HSE06 gives Zr6FeSn2 in P-62m a volume per atom of 21 Å³ per atom. MACE-MPA-0+D3(BJ) (machine-learned potential) predicts that O-site S (next to 2 Cu) in orthorhombic YCuO₃ in Pbcm (1 in 24) has a substitution energy E_sub of 2.0 eV. vdW-DF3-opt1 gives the (100) face of tetragonal AgHg₂AlS₄ in I4̄2m (14.4 Å film) (remark: doubtful: it includes the strain energy of another functional's geometry) a surface energy per unit area of 0.5 J/m2. HISS gives Mg4Pt4ZnIn3 in P-43m a D(E) averaged from about 0.4 eV below to about 0.4 eV above E_F of 0.357 states/eV per atom. HISS predicts that diamond cubic tin has a D(E) averaged from about 0.4 eV below to about 0.4 eV above E_F of 0.029 states/eV per atom. rVV10 predicts that Ge-site Al (site 3 of 3) in triclinic Ge₃Bi₂Te₆ in P1 (1 in 9) has a D(E) averaged from about 0.4 eV below to about 0.4 eV above E_F of 0.229 states/eV per atom. r²SCAN predicts that Pd-site Be in trigonal Pd₂In₃ in P3̄m1 (1 in 18) has a D(E) averaged from about 0.4 eV below to about 0.4 eV above E_F of 0.246 states/eV per atom. HSE12 gives a neutral vacant Ge site in trigonal GaGeSb in P3̄m1 (24-atom cell) a D(E) averaged from about 0.4 eV below to about 0.4 eV above E_F of 0.164 states/eV per atom. PET-OMAD-S (machine-learned potential) predicts that monoclinic La₂Zn₄Ge₂CN in C2/m has a K_0 of 93 GPa. B3PW91 gives Sn2BiSb3Te8 in Cm a theoretical largest gap near E_F of 0.992 eV and a theoretical ε(lowest unoccupied) − ε(highest occupied) of 0.992 eV. mTASK gives a thin (110)-oriented layer of Na₂LiCoH₆ (about 7 Å thick) an IP of 4.3 eV. PBEsol predicts that a neutral vacant Ta site (site 1 of 3) in tetragonal Ta₅W₃ in P4/mmm (32-atom cell) has a D(E) averaged from about 0.4 eV below to about 0.4 eV above E_F of 0.958 states/eV per atom. r²SCAN predicts that the (001) surface of tetragonal CsO2 in I4/mmm (17.9 Å film) has a D(E) averaged from about 0.2 eV below to about 0.2 eV above E_F of 2.381 states/eV per atom. r²SCAN gives Se-site Bi in chalcopyrite CuBSe₂ in I4̄2d (5% Bi) a total magnetization of the cell of 1 μ_B and a largest local spin magnetic moment μ_spin of 0.126 μ_B. AM05 predicts that the (110) face of monoclinic Ge₄C in C2/m (14.4 Å film) (remark: doubtful: it includes the strain energy of another functional's geometry) has a surface energy per unit area of 0.9 J/m2. MS0 gives the (11-20) surface of Sr2AuAl in R3m (9.0 Å film) (remark: doubtful: it includes the strain energy of another functional's geometry) a surface energy per unit area of 0.6 J/m2. r²SCAN predicts that a (100) film of Ti2Al3 (about 8 Å thick ({110} on the underlying cubic axes), with Si for the outermost Al) has a D(E) averaged from about 0.2 eV below to about 0.2 eV above E_F of 0.730 states/eV per atom. r²SCAN gives cubic KAg₃ZrSe₄ in P4̄3m a lattice parameter a of 6.488 angstrom. HSE06 gives orthorhombic ScCoRhSn in Pmmm a theoretical band-gap energy of 0.0 eV. HSE06 gives trigonal Mo₂PtC in P3̄m1 a D(E) averaged from about 0.4 eV below to about 0.4 eV above E_F of 0.527 states/eV per atom. MACE-MPA-0 (machine-learned potential) gives hexagonal Hf₃Ru₃Ge₂Si in P6̄2m a formation energy per atom of -0.9 eV atom⁻¹. PBEsol gives Si-site Sb in tetragonal Ir₂AuSi₂ in I4/mmm (1 in 18) a D(E) averaged from about 0.4 eV below to about 0.4 eV above E_F of 0.203 states/eV per atom. PBEsol predicts that rhombohedral BaPdAg₂Ga₄ in R3̄m has a D(E) averaged from about 0.2 eV below to about 0.2 eV above E_F of 0.434 states/eV per atom, a G_VRH of 20.35 GPa, a VRH Young's modulus of 55.37 GPa, an elastic constant C11 of 115.3 GPa, an elastic constant C12 of 65.03 GPa and an elastic constant C13 of 39.24 GPa. r²SCAN predicts that the (110) face of tetragonal Ba₃O₂ in I4₁md (10.9 Å film) has a theoretical band-gap energy of 0.0 eV. PBEsol gives cubic IrCoGa₂ in Fm3̄m a D(E) averaged from about 0.4 eV below to about 0.4 eV above E_F of 0.516 states/eV per atom, a spin polarization around the Fermi energy of 10.40 % and a largest local spin magnetic moment μ_spin of 0.220 μ_B. PBEsol gives tetragonal Nb₂Pt in P4/nmm a K_0 of 216 GPa. r2SCAN+D3(BJ) predicts that K4AgCl5 in I4 (remark: doubtful: it includes the strain energy of another functional's geometry) has a formation energy per atom of -1.9 eV atom⁻¹. optB88-vdW predicts that Ti substituting for Sc in Sc2Ir6B in Fm-3m (1 in 8) has a D(E) averaged from about 0.4 eV below to about 0.4 eV above E_F of 0.439 states/eV per atom. r²SCAN predicts that As-site Te in monoclinic Zn₂Si₂P₃As in C2 (1 in 4) has a lattice parameter a of 11.88 angstrom, a b-axis lattice constant of 5.443 angstrom, a c lattice constant of 5.488 angstrom, an average of the 4 shortest interatomic distances from the doping site of 2.624 angstrom and a relative change in mean atomic volume of 1.410 %. HSE06 gives a neutral Sc vacancy in Sc2IrAg in Fm-3m (32-atom cell, from the pure elements) (remark: doubtful: it includes the strain energy of another functional's geometry) a defect formation energy of 3.2 eV. r²SCAN gives the (010) face of monoclinic NiGeP₃ in Cc (15.8 Å film) a work function φ of 4.6 eV. HISS gives the (11-20) surface of BaZrO3 in R-3c (5.9 Å film) an IP of 6.3 eV.